Computed values

At the r2SCAN+rVV10 level, the reaction HfH* + F* + H2(g) → HfH2* + HF(g) at a top Hf atom (originally bonded to 5 F and 1 O) on amorphous HfO₂ with 6.7×10¹⁴ F atoms/cm² (simulation cell with a 1.19 nm² cross-section parallel to the surface) (remark: not checked against measurements; one patch of a glass that a learned potential made; the surface is metastable, as it has a lower form) shows a reaction energy ΔE for taking up the ligand of 2.11 eV.
According to RPBE//r2SCAN+rVV10, the reaction Zr(CH3)* + F* + Al(CH3)3(g) → Zr(CH3)2* + AlF(CH3)2(g) at a top Zr atom (originally bonded to 6 F) on β-ZrF₄ (100) surface (simulation cell with a 1.54 nm² cross-section parallel to the surface) (remark: not checked against measurements) has a reaction energy ΔE for taking up the ligand of 0.60 eV.
At the RPBE//r2SCAN+rVV10 level, the reaction Al* + NH3(g) → Al(NH3)* at a top Al atom (originally bonded to 5 F) on (011̄2) surface of α-AlF₃ at its pentacoordinate site (simulation cell with a 1.92 nm² cross-section parallel to the surface) (remark: not checked against measurements) shows a reaction energy ΔE for taking up the ligand of -1.69 eV.
According to HSE06-D3(BJ)//r2SCAN+rVV10, the reaction Zr* + THF(g) → Zr(THF)* at a top Zr atom (originally bonded to 6 F) on β-ZrF₄ (100) surface (simulation cell with a 1.54 nm² cross-section parallel to the surface) (remark: not checked against measurements) has a reaction energy ΔE for taking up the ligand of -1.50 eV.
At the ωB97M-V//r2SCAN+rVV10 level, the reaction Al(NMe2)2* + F* + Ga(NMe2)3(g) → Al(NMe2)3* + GaF(NMe2)2(g) at a top Al atom (originally bonded to 2 O and 2 F) on amorphous Al₂O₃ with 7.2×10¹⁴ F atoms/cm² (simulation cell with a 1.11 nm² cross-section parallel to the surface) (remark: not checked against measurements; a state may be metastable; one patch of a glass that a learned potential made; the surface is metastable, as it has a lower form) shows a reaction energy ΔE for taking up the ligand of 0.20 eV.
At the rev-vdW-DF2//r2SCAN+rVV10 level, the reaction InCl3* + en(g) → InCl3(en)* (en = ethylenediamine) at a top In atom (originally bonded to 5 O) on bare bixbyite In2O3(111) (1.78 nm² cell) (remark: not checked against measurements; a state may be metastable; the last uptake includes an O atom's return to its site) shows a reaction energy ΔE for taking up the ligand of -2.30 eV.
At the HSE06-D3(BJ)//r2SCAN+rVV10 level, the reaction HfBr2* + F* + HBr(g) → HfBr3* + HF(g) at a top Hf atom (originally bonded to already come out onto the surface, 6.3 Å from its site, and has 6 F) on fluorinated monoclinic HfO₂(1̄11) surface at a F coverage of 18.3 nm⁻² (rebuilt surface geometry, in-plane cell area 1.31 nm²) (remark: not checked against measurements; the surface has many rebuilt forms, and lower ones may exist; the surface is metastable, as it has a lower form) shows a reaction energy ΔE for taking up the ligand of 0.13 eV.
At the ωB97M-V//r2SCAN+rVV10 level, the reaction Ti* + F* + CH4(g) → Ti(CH3)* + HF(g) at a top Ti atom (originally bonded to 4 O and 2 F) on fluorinated anatase TiO₂(101), with 10.3 F per nm² (simulation cell with a 1.16 nm² cross-section parallel to the surface) (remark: not checked against measurements; a state may be metastable) shows a reaction energy ΔE for taking up the ligand of 1.80 eV.
According to rev-vdW-DF2//r2SCAN+rVV10, the reaction Mg(NMe2)* + Cl* + HNMe2(g) → Mg(NMe2)2* + HCl(g) at a top Mg atom (originally bonded to 5 Cl) on (101̄4) MgCl₂ surface (simulation cell with a 1.56 nm² cross-section parallel to the surface) (remark: not checked against measurements) has a reaction energy ΔE for taking up the ligand of 1.21 eV.
At the HSE06-D3(BJ)//r2SCAN+rVV10 level, the reaction Ga* + CH3OH(g) → Ga(OCH3)* + H* (on O) at a top Ga atom (originally bonded to 3 O) on clean β-Ga₂O₃(010) (simulation cell with a 1.37 nm² cross-section parallel to the surface) (remark: not checked against measurements; the surface is metastable, as it has a lower form) shows a reaction energy ΔE for taking up the ligand of -2.82 eV.
According to ωB97M-V//r2SCAN+rVV10, the reaction Hf(acac)2* + F* + Hacac(g) → Hf(acac)3* + HF(g) at a top Hf atom (originally bonded to 6 F) on amorphous HfF₄ (a-HfF₄) (simulation cell with a 1.39 nm² cross-section parallel to the surface) (remark: not checked against measurements; a state may be metastable; crowded by its periodic images; includes a rearrangement of the surface; one site of one small amorphous model) has a reaction energy ΔE for taking up the ligand of 0.24 eV.
According to r2SCAN+rVV10, the reaction CuCl* + PMe3(g) → CuCl(PMe3)* at the added Cu atom (originally bonded to 3 Cu) on Cu(111) surface with an adatom (simulation cell with a 1.37 nm² cross-section parallel to the surface) (remark: not checked against measurements) has a reaction energy ΔE for taking up the ligand of -1.91 eV.
At the r2SCAN+rVV10 level, the reaction CoI* + Cl* + HI(g) → CoI2* + HCl(g) at a top Co atom (originally bonded to 5 Cl) on CoCl2(10-14) (1.49 nm² cell) (remark: not checked against measurements) shows a reaction energy ΔE for taking up the ligand of -0.12 eV.
At the rev-vdW-DF2//r2SCAN+rVV10 level, the reaction InI2* + F* + SiI4(g) → InI3* + SiFI3(g) at a top In atom (originally bonded to 6 F) on (011̄2) InF₃ surface (simulation cell with a 1.17 nm² cross-section parallel to the surface) (remark: not checked against measurements; a state may be metastable) shows a reaction energy ΔE for taking up the ligand of -0.40 eV.
According to HSE06-D3(BJ)//r2SCAN+rVV10, the reaction Cd(CH3)* + F* + CH4(g) → Cd(CH3)2* + HF(g) at a top Cd atom (originally bonded to 7 F) on (111) CdF₂ surface (simulation cell with a 1.50 nm² cross-section parallel to the surface) (remark: not checked against measurements; a state may be metastable) has a reaction energy ΔE for taking up the ligand of 2.67 eV.
At the RPBE//r2SCAN+rVV10 level, the reaction Zr* + F* + C2H6(g) → Zr(C2H5)* + HF(g) at a top Zr atom (originally bonded to already come out onto the surface, 6.4 Å from its site, and has 6 F) on fluorinated monoclinic ZrO₂(1̄11) surface at a F coverage of 18.0 nm⁻² (rebuilt surface geometry, in-plane cell area 1.33 nm²) (remark: not checked against measurements; includes a rearrangement of the surface; the surface has many rebuilt forms, and lower ones may exist; the surface is metastable, as it has a lower form) shows a reaction energy ΔE for taking up the ligand of 4.47 eV.